Computed values

* Co8Al7W (space group No. 227), dopants far apart: DFT-r2SCAN DOS within ~0.4 eV of EF 0.443 states/eV per atom, spin polarisation near the Fermi level 43.84 %, net spin magnetization integrated over the cell 6.994 Bohr magnetons, largest local magnetic moment (spin contribution) 0.703 Bohr magnetons, defect–defect interaction energy (negative if attractive) -0.159 eV